Simulation summary

DD-PBE0 predicts that Cl_O in amorphous In-Zn oxide (In:Zn = 2:1) (oxygen position formerly bound to four indium atoms at 2.13, 2.17, 2.18 and 2.24 Å, Fermi level at the bottom of the conduction band, relative to half a molecule each of Cl2 and O2) (remark: a learned potential made the glass; not checked against measurements; one site in one model) has an E_form, charge state +1 of 1.63 eV.
optB88-vdW//rev-vdW-DF2 predicts that the HCO adsorbate on the Si termination of hexagonal MoSi2(10-11) (remark: the same calculation in rev-vdW-DF2 missed its lab check) has a formation energy referenced to gas-phase CH4, H2O and H2 of 0.86 eV.